With r2SCAN+rVV10, we obtain for Pd substituting for Sn in stannite Cu2HgSnSe4 (I-42m) (1 in 5) a substitutional energy of 1.34 eV.